First-principles data

HgZnBe2Te4 (space group Pc); hybrid DFT (HSE06); smallest HSE06 direct gap between the first and second conduction bands near the band edge (up to 5 eV) 0.04 eV; heavier of the HSE06 electron and hole DOS masses 0.65 m_e
As8 Ga9 N1 (space group P1); hybrid DFT (HSE06); smallest HSE06 direct gap between the first and second conduction bands near the band edge (up to 5 eV) 1.10 eV; limited density-of-states mass m_d for electrons with the HSE06 hybrid functional 0.07 m_e
ordered GeSe0.25S0.75 (space group P-1); hybrid DFT (HSE06); smallest HSE06 direct gap between the first and second conduction bands near the band edge (up to 5 eV) 0.02 eV; limited density-of-states mass m_d for electrons with the HSE06 hybrid functional 0.76 m_e
Mo1 N2 Zn1 (space group P63mc); hybrid DFT (HSE06); smallest HSE06 direct gap between the first and second conduction bands near the band edge (up to 5 eV) 1.04 eV